First-principles data

Compound	Space group	Method	Result
Fe6GeSi	P4/mmm, #123	r²SCAN	average Bader volume of Fe 11.1 Å3; average Bader volume of Ge 15.0 Å3; average Bader volume of Si 13.9 Å3
SrAuScTe3	P21/m, #11	r2SCAN+rVV10	average Bader volume of Sr 19.9 Å3; average Bader volume of Au 23.7 Å3; average Bader volume of Sc 11.8 Å3; average Bader volume of Te 39.1 Å3
Rb3TiCl4F2	I4/mmm, #139	r2SCAN+U+rVV10	average Bader volume of Rb 29.2 Å3; average Bader volume of Ti 8.9 Å3; average Bader volume of Cl 35.2 Å3; average Bader volume of F 18.7 Å3
CaCu5Al2	Immm, #71	r²SCAN	average Bader volume of Ca 13.6 Å3; average Bader volume of Cu 17.9 Å3; average Bader volume of Al 10.9 Å3
Fe4Ni15Cu	P4/mmm, #123	r²SCAN	average Bader volume of Fe 10.1 Å3; average Bader volume of Ni 11.0 Å3; average Bader volume of Cu 10.6 Å3
RaCaBr4	P2/c, #13	r2SCAN+rVV10	average Bader volume of Ra 31.3 Å3; average Bader volume of Ca 14.3 Å3; average Bader volume of Br 41.9 Å3
SrFe3Si2	P63/mmc	r²SCAN	average Bader volume of Sr 19.6 Å3; average Bader volume of Fe 13.8 Å3; average Bader volume of Si 20.0 Å3
Ca2SbBr	C2/c, #15	r2SCAN+rVV10	average Bader volume of Ca 15.4 Å3; average Bader volume of Sb 52.4 Å3; average Bader volume of Br 40.9 Å3
NiSiSb	P21/c, #14	r²SCAN	average Bader volume of Ni 13.4 Å3; average Bader volume of Si 15.3 Å3; average Bader volume of Sb 22.5 Å3
InGa5Sn	P4/mmm, #123	r²SCAN	average Bader volume of In 20.9 Å3; average Bader volume of Ga 20.1 Å3; average Bader volume of Sn 28.1 Å3
NaTlWF6	P-31c, #163	r2SCAN+U	average Bader volume of Na 8.4 Å3; average Bader volume of Tl 32.5 Å3; average Bader volume of W 11.3 Å3; average Bader volume of F 17.3 Å3
SrSn5Cl12	C2/m, #12	r2SCAN+rVV10	average Bader volume of Sr 18.9 Å3; average Bader volume of Sn 23.0 Å3; average Bader volume of Cl 32.5 Å3
Cs3Ag2LaF9	P-3m1, #164	r²SCAN	average Bader volume of Cs 34.2 Å3; average Bader volume of Ag 16.5 Å3; average Bader volume of La 18.4 Å3; average Bader volume of F 15.9 Å3
Rb3K2OsO6	C2/m, #12	r²SCAN	average Bader volume of Rb 24.8 Å3; average Bader volume of K 18.7 Å3; average Bader volume of Os 9.8 Å3; average Bader volume of O 15.2 Å3
TaNi12Si3	P4/mmm	r²SCAN	average Bader volume of Ta 11.9 Å3; average Bader volume of Ni 10.7 Å3; average Bader volume of Si 11.0 Å3
Rb2SnH4	P21/m, #11	r²SCAN	average Bader volume of Rb 30.8 Å3; average Bader volume of Sn 33.6 Å3; average Bader volume of H 15.9 Å3
MgPd5Ga2	I4/mmm, #139	r²SCAN	average Bader volume of Mg 5.2 Å3; average Bader volume of Pd 17.3 Å3; average Bader volume of Ga 13.3 Å3
Mg2CuGa6	C2/m, #12	r²SCAN	average Bader volume of Mg 7.1 Å3; average Bader volume of Cu 17.2 Å3; average Bader volume of Ga 20.8 Å3
AgZn	Cmmm, #65	r²SCAN	average Bader volume of Ag 17.8 Å3; average Bader volume of Zn 13.3 Å3
LaPtGa6	P4/mmm, #123	r²SCAN	average Bader volume of La 23.0 Å3; average Bader volume of Pt 23.3 Å3; average Bader volume of Ga 17.6 Å3
Ni3Pt13	Amm2, #38	r²SCAN	average Bader volume of Ni 10.1 Å3; average Bader volume of Pt 15.7 Å3
V(SH)S	P21/m, #11	r2SCAN+rVV10	average Bader volume of V 9.6 Å3; average Bader volume of H 6.2 Å3; average Bader volume of S 25.5 Å3
C4H8CaO10P2	P2/c, #13	r2SCAN+rVV10	average Bader volume of Ca 11.8 Å3; average Bader volume of H 3.6 Å3; average Bader volume of C 7.8 Å3; average Bader volume of P 3.4 Å3; average Bader volume of O 16.5 Å3
PdPtZn	Cm, #8	r²SCAN	average Bader volume of Pd 15.4 Å3; average Bader volume of Pt 17.5 Å3; average Bader volume of Zn 10.4 Å3